First-principles data

LaMg2Au4In (space group R-3m) was studied in r²SCAN, where its bare conduction-electron plasma energy E_p equals 4.71 eV, its minimum unscreened ħω_p over polarizations equals 3.84 eV, its ħω of the lowest plasmon equals 11.19 eV, its plasmonic figure of merit −ε′/ε″ at 633 nm equals 0.30, its absorptance averaged over the solar spectrum in the opaque limit equals 32 % and its T_lum (film thickness 10 nm) equals 20 %.
Within r²SCAN, MgZrPd2Bi2 (space group I-42d) is found to have a C_abs/V of a small sphere in water (400–700 nm) of 9.5 μm²/μm³ and a C_abs/V of a small sphere in water (700–1350 nm) of 2.6 μm²/μm³.
ordered Sr0.5Ca0.5Pd2In (space group P-6m2) was studied in r²SCAN, where its ε_2 at 0.5 eV excluding the intraband (Drude) term equals 78, its ε_2 at 0.75 eV excluding the intraband (Drude) term equals 19, its ε_2 at 1 eV excluding the intraband (Drude) term equals 8.1, its ε_2 at 1.25 eV excluding the intraband (Drude) term equals 4.5, its ε_2 at 1.5 eV excluding the intraband (Drude) term equals 3.5 and its ε_2 at 2 eV excluding the intraband (Drude) term equals 7.4.
Within r²SCAN, Zr4MnFe3 (space group P4/mmm) is found to have a (ρλ)_max (worst transport axis) of 15.9 ×10⁻¹⁶ Ω m² and a current spin polarization of 41 %.
Tl6MnTaS8 (space group P-43m) was studied in r²SCAN+rVV10, where its hull distance equals 46 meV/atom, its cohesive energy (E_coh) equals 3.78 eV per atom, its density equals 6.59 g cm⁻³ and its formation enthalpy with spin-orbit coupling equals -0.562 eV per atom.
Within r²SCAN, Ca2Ga5Sn (space group Cmcm) is found to have an ε_2 at 0.5 eV excluding the intraband (Drude) term of 58, an ε_2 at 0.75 eV excluding the intraband (Drude) term of 39, an ε_2 at 1 eV excluding the intraband (Drude) term of 38, an ε_2 at 1.25 eV excluding the intraband (Drude) term of 30, an ε_2 at 1.5 eV excluding the intraband (Drude) term of 32 and an ε_2 at 2 eV excluding the intraband (Drude) term of 29.
Within r²SCAN+rVV10, Rb2KCd2Cl7 (space group I4/mmm) is found to have a DOS effective mass m_d* of the conduction band of 0.53 m_e, an electron effective density of states (Nc) at 300 K of 9.8e+18 cm^-3, a CB1–CB2 separation of 1.17 eV, a hole effective mass m_h* of 2.0 m_e, a DOS effective mass m*_DOS (holes) of 10 m_e and an effective density of states in the valence band at 300 K of 8.5e+20 cm^-3.
SmHIBr (space group R3m) was studied in r²SCAN+rVV10 shifted to the HSE06 gap, where its long-wavelength refractive index equals 2.21, its electronic part of the relative permittivity (ε_el) equals 4.87, its refractive index at a wavelength of 589 nm equals 2.29, its long-wavelength birefringence equals 0.058, its Δn(589 nm) equals 0.075 and its Abbe number equals 19.
HfTiZn2In (space group Amm2) was studied in r²SCAN, where its optical reflectivity R at 450 nm equals 48 %, its optical reflectivity R at 550 nm equals 52 %, its optical reflectivity R at 633 nm equals 54 % and its optical reflectivity R at 650 nm equals 54 %.
ErNi10Si2 (space group P4/nmm) was studied in r²SCAN, where its ω_p equals 2.94 eV, its √⟨v_F²⟩ equals 2.22 ×10⁵ m/s, its resistivity–mean free path product (ρλ) equals 14.7 ×10⁻¹⁶ Ω m², its lowest free-carrier plasma energy equals 2.69 eV, its max. plasma freq. equals 3.06 eV and its resistivity × MFP along the best axis equals 13.8 ×10⁻¹⁶ Ω m².
Within r²SCAN, LiPb2B5O10 (space group P2_1/m) is found to have a B/G ratio of 1.93, a longitudinal sound velocity of 4.37 km s⁻¹, a v_t of 2.42 km s⁻¹, a mean acoustic wave velocity of 2.70 km s⁻¹, a Debye temperature of 358 K and a lower limit of lattice thermal conductivity of 1.0 W/(m·K).
Within r²SCAN+rVV10 shifted to the HSE06 gap, luzonite-type In0.75Ga0.25As (space group P-43m) is found to have a long-wavelength refractive index of 3.44, an electronic part of the relative permittivity (ε_el) of 11.8, a refractive index at a wavelength of 589 nm of 3.91, an optical absorption edge at 1 μm⁻¹ (direct transitions only) of 0.65 eV, a computed absorption onset relative to the band gap of 0.06 eV and an optical absorption edge at 10 μm⁻¹ (direct transitions only) of 2.10 eV.
Ba3Sn11 (space group Immm) was studied in r²SCAN, where its Ba 5d partial density of states at the Fermi level per eV per Ba atom equals 0.44, its Sn 5s partial density of states at the Fermi level per eV per Sn atom equals 0.084 and its Sn 5p partial density of states at the Fermi level per eV per Sn atom equals 0.39.
CaLa2MgIr (space group P4/mmm) was studied in r²SCAN, where its average atomic basin volume of calcium from Bader analysis equals 30.6 Å^3, its average atomic basin volume of lanthanum from Bader analysis equals 34.2 Å^3, its average atomic basin volume of magnesium from Bader analysis equals 16.0 Å^3 and its average atomic basin volume of iridium from Bader analysis equals 51.4 Å^3.
Within r²SCAN, Ca2Co4Ge3P (space group P4mm) is found to have a C11 of 216 GPa, a C12 of 47.8 GPa, a C13 of 63.9 GPa, a C33 of 143 GPa, a C44 of 75.8 GPa and a C66 of 76.8 GPa.
LaCeCu2O2Te2 (space group P4mm) was studied in HSE, where its computed smallest direct gap equals 2.15 eV.